First-principles data

Within DFT-r2SCAN, Mn at the symmetric tilt GB in hcp Ru with boundary plane (11-24) and tilt axis [1-100] (solute coverage 1.55 atoms/nm²) (remark: this method missed its lab check; the functionals disagree on the sign) is found to have a segregation energy from its most stable site in bulk Ru (negative if bound) (most stable site) of -0.40 eV.

Within DFT-r2SCAN, cobalt diffusion along the CSL heterointerface of Ru(0001) and N-terminated TiN(111) (near-coincidence 16:13 cell, rotated through 13.9°, TiN layer under 0.3% and 0.3% in-plane strain) (remark: this method missed its lab check; an idealized interface) is found to have a segregation energy from its most stable site in bulk Ru (negative if bound) of -0.58 eV.